| Crystal | Method | Remark | Dissociation energy D_0 [eV] |
|---|---|---|---|
| the gas-phase dissociation Ni(CO)2⁻ → Ni(CO)⁻ + CO | ωB97M-V//ωB97X-D3(BJ) | not checked against measurements; the double hybrid and the other functionals disagree | 1.78 |
| gas-phase dissociation GeMe2(OMe)⁻ → GeMe(OMe)⁻ + CH3 | ωB97M-V//ωB97X-D3(BJ) | not checked against measurements | 2.72 |